Simulation summary

We ran r2SCAN shifted to the HSE06 gap on CaGa2As2O7 (R32) and found that its real part of the refractive index at 589 nm with the electric field perpendicular to c is 1.84 and its refractive index at 589 nm for light polarized along c is 1.75.

When orthorhombic CsMg$_{2}$P$_{3}$O$_{10}$ (Pbcn) is calculated with r2SCAN, the average electron effective mass is 0.51 mₑ.